Simulation summary

With DFT-r2SCAN, we obtain for orthorhombic MnAu2Sn6 (#71) (remark: metallic, and in good metals electrons carry most of the heat) a K/G of 4.54, a v_l of 3.12 km/s, a transverse speed of sound of 1.29 km/s, a Debye velocity of 1.46 km/s, a Debye temperature (Θ_D) of 149 K and a minimum lattice thermal conductivity of 0.37 W/mK.
Calculations on monoclinic PdP2S6 (#5) with r2SCAN+rVV10 yield a K/G of 1.69, a v_l of 4.08 km/s, a transverse speed of sound of 2.35 km/s, a Debye velocity of 2.60 km/s, a Debye temperature (Θ_D) of 282 K and a minimum lattice thermal conductivity of 0.64 W/mK.
Calculations on tetragonal La6InSb (#123) with DFT-r2SCAN (remark: metallic, and in good metals electrons carry most of the heat) yield a K/G of 1.84, a v_l of 3.24 km/s, a transverse speed of sound of 1.82 km/s, a Debye velocity of 2.03 km/s, a Debye temperature (Θ_D) of 190 K and a minimum lattice thermal conductivity of 0.38 W/mK.
With DFT-r2SCAN, we obtain for tetragonal Ti2P (#139) (remark: metallic, and in good metals electrons carry most of the heat) a K/G of 1.87, a v_l of 7.55 km/s, a transverse speed of sound of 4.22 km/s, a Debye velocity of 4.70 km/s, a Debye temperature (Θ_D) of 571 K and a minimum lattice thermal conductivity of 1.5 W/mK.
Calculations on monoclinic FeGa2VO6 (#15) with r2SCAN+U yield a K/G of 2.48, a v_l of 7.12 km/s, a transverse speed of sound of 3.65 km/s, a Debye velocity of 4.08 km/s, a Debye temperature (Θ_D) of 547 K and a minimum lattice thermal conductivity of 1.6 W/mK.
With r2SCAN+U, we obtain for MnCr2SbO8 (Cmmm) (remark: metallic, and in good metals electrons carry most of the heat) a K/G of 1.95, a v_l of 8.31 km/s, a transverse speed of sound of 4.59 km/s, a Debye velocity of 5.11 km/s, a Debye temperature (Θ_D) of 705 K and a minimum lattice thermal conductivity of 2.1 W/mK.
With DFT-r2SCAN, we obtain for orthorhombic TaGa2 (#63) (remark: metallic, and in good metals electrons carry most of the heat) a K/G of 1.56, a v_l of 5.05 km/s, a transverse speed of sound of 2.97 km/s, a Debye velocity of 3.29 km/s, a Debye temperature (Θ_D) of 388 K and a minimum lattice thermal conductivity of 0.96 W/mK.
Calculations on hexagonal Ti5Sn3O (#193) with DFT-r2SCAN (remark: metallic, and in good metals electrons carry most of the heat) yield a K/G of 1.86, a v_l of 5.72 km/s, a transverse speed of sound of 3.20 km/s, a Debye velocity of 3.56 km/s, a Debye temperature (Θ_D) of 416 K and a minimum lattice thermal conductivity of 1.0 W/mK.
With r2SCAN+rVV10, we obtain for orthorhombic C4H12Si (#62) a K/G of 1.61, a v_l of 3.52 km/s, a transverse speed of sound of 2.05 km/s, a Debye velocity of 2.27 km/s, a Debye temperature (Θ_D) of 324 K and a minimum lattice thermal conductivity of 0.97 W/mK.
Calculations on luzonite-type InGa3P4 (P-43m) with DFT-r2SCAN yield a K/G of 1.65, a v_l of 5.86 km/s, a transverse speed of sound of 3.39 km/s, a Debye velocity of 3.77 km/s, a Debye temperature (Θ_D) of 403 K and a minimum lattice thermal conductivity of 0.91 W/mK.
Calculations on rhombohedral In (indium metal) (#166) with DFT-r2SCAN (remark: metallic, and in good metals electrons carry most of the heat) yield a K/G of 3.16, a v_l of 2.85 km/s, a transverse speed of sound of 1.35 km/s, a Debye velocity of 1.51 km/s, a Debye temperature (Θ_D) of 150 K and a minimum lattice thermal conductivity of 0.34 W/mK. When In (I4/mmm) is measured, the transverse speed of sound is 0.74 km/s (293 K). When In (tetragonal, I4/mmm) is measured, the longitudinal speed of sound is 2460 m/s (293 K) and the Debye temperature is 109 K (approximate).
With DFT-r2SCAN, we obtain for orthorhombic Dy3NiSi2 (#62) (remark: metallic, and in good metals electrons carry most of the heat) a K/G of 1.67, a v_l of 4.45 km/s, a transverse speed of sound of 2.56 km/s, a Debye velocity of 2.85 km/s, a Debye temperature (Θ_D) of 304 K and a minimum lattice thermal conductivity of 0.69 W/mK.
With DFT-r2SCAN, we obtain for Ti4Rh5Pt4 (I4/m) (remark: metallic, and in good metals electrons carry most of the heat) a K/G of 2.38, a v_l of 5.28 km/s, a transverse speed of sound of 2.74 km/s, a Debye velocity of 3.07 km/s, a Debye temperature (Θ_D) of 373 K and a minimum lattice thermal conductivity of 1.0 W/mK.
Calculations on monoclinic Al9Si2O16(BO3) (#8) with DFT-r2SCAN yield a K/G of 1.98, a v_l of 9.63 km/s, a transverse speed of sound of 5.29 km/s, a Debye velocity of 5.89 km/s, a Debye temperature (Θ_D) of 800 K and a minimum lattice thermal conductivity of 2.3 W/mK.
With DFT-r2SCAN, we obtain for monoclinic YMg3Pt (#11) (remark: metallic, and in good metals electrons carry most of the heat) a K/G of 2.54, a v_l of 4.07 km/s, a transverse speed of sound of 2.07 km/s, a Debye velocity of 2.32 km/s, a Debye temperature (Θ_D) of 245 K and a minimum lattice thermal conductivity of 0.58 W/mK.
With DFT-r2SCAN, we obtain for orthorhombic YMg2In3 (#65) (remark: metallic, and in good metals electrons carry most of the heat) a K/G of 1.52, a v_l of 4.29 km/s, a transverse speed of sound of 2.54 km/s, a Debye velocity of 2.81 km/s, a Debye temperature (Θ_D) of 292 K and a minimum lattice thermal conductivity of 0.63 W/mK.